| formula | symmetry | case | functional | remark | net spin on the atom (in its Voronoi cell) [electrons] |
|---|---|---|---|---|---|
| HfO2 | Pca21 | Zr on Hf's site next to Zr on Hf's site, charge -1, spin 1/2, about C1 symmetry, nucleus: Hf with 7 O at 2.06 to 2.23 Å, 3.51 Å from the atom with the most spin | DD-PBE0 on HSE06 geometries | the electron may be partly the host's own | 0.014 |
| zinc-blende GaAs | F-43m | C on As's site next to Ga on As's site, charge 0, spin 1/2, about Cs symmetry, nucleus: Ga with 4 As at 2.45 to 2.46 Å, 6.17 Å from the atom with the most spin, mean of 2 alike | r²SCAN on HSE06 geometries | probably depends on the cell's size | 0.017 |
| wurtzite AlN | P63mc | Ga on Al's site next to a vacancy of N, charge +2, spin 1/2, about Cs symmetry, nucleus: Al with 4 N at 1.87 to 1.92 Å, 6.35 Å from the atom with the most spin, mean of 2 alike | DD-PBE0 on HSE06 geometries | - | 0.003 |
| 3C-SiC | F-43m | Si on C's site, 3C polytype, charge +1, spin 1/2, about Cs symmetry, nucleus: Si with 4 Si at 2.16 to 2.24 Å, part of the defect and with the most spin | PBEsol on HSE06 geometries | - | 0.192 |
| cubic indium monophosphide | F-43m, No. 216 | C–C defect pair (C_P–C_P), charge +1, spin 1/2, about Cs symmetry, nucleus: In with 3 P at 2.55 to 2.60 Å, with the most spin, mean of 2 alike | DD-PBE0 on HSE06 geometries | this charge is never the stable one | 0.165 |
| hexagonal La2O3 | P-3m1 | F on O's site next to N on O's site, charge -1, spin 1/2, on the O site with 6 La at a mean 2.73 Å and the O site with 4 La at a mean 2.39 Å, about Cs symmetry, nucleus: La with 7 O at 2.36 to 2.90 Å, with the most spin, mean of 2 alike | PBEsol on HSE06 geometries | this charge is never the stable one; the defect's images may have set the spin's place | 0.091 |
| bixbyite In2O3 | Ia-3 | Mg on In's site next to Zn on In's site, charge -1, spin 1/2, on the In site with 6 O at a mean 2.18 Å and the In site with 6 O at a mean 2.19 Å, about C1 symmetry, nucleus: In with 6 O at 2.13 to 2.25 Å, 4.8 Å from the atom with the most spin | PBEsol on HSE06 geometries | this charge is never the stable one | 0.002 |
| rutile titanium(IV) oxide | - | substitutional Y on the Ti site (Y_Ti), charge 0, spin 1/2, about C1 symmetry, nucleus: Y with 6 O at 2.15 to 2.20 Å, part of the defect, 3.52 Å from the atom with the most spin | DD-PBE0 on HSE06 geometries | - | 0.000 |
| HfSiO4 (hafnium(IV) silicate) | I41/amd, No. 141 | H–Ti defect pair (H_i–Ti_Hf), charge 0, spin 1/2, about C1 symmetry, nucleus: Ti with 8 O at 2.03 to 2.33 Å, part of the defect and with the most spin | r²SCAN on HSE06 geometries | - | 0.915 |
| θ-aluminum(III) oxide | - | H–Hf defect pair (H_i–Hf_Al), charge -1, spin 1/2, on the Al site with 6 O at a mean 1.93 Å, about Cs symmetry, nucleus: Hf with 1 H at 1.96 Å and 6 O at 2.03 to 2.30 Å, part of the defect and with the most spin | DD-PBE0 on HSE06 geometries | - | 0.361 |
| zinc-blende GaP | F-43m | Si on Ga's site next to a vacancy of Ga, charge -1, spin 1/2, about C1 symmetry, nucleus: P with 4 Ga at 2.36 to 2.40 Å, 3.84 Å from the atom with the most spin | DD-PBE0 on HSE06 geometries | - | 0.044 |
| InGaZnO4 (indium gallium zinc oxide) | P2/m, No. 10 | Li–Hf defect pair (Li_Zn–Hf_In), Ga and Zn ordered in rows, charge +1, spin 1/2, on the In site with 6 O at a mean 2.19 Å, about C1 symmetry, nucleus: Hf with 7 O at 2.05 to 2.36 Å, part of the defect, 4.34 Å from the atom with the most spin | r²SCAN on HSE06 geometries | - | -0.001 |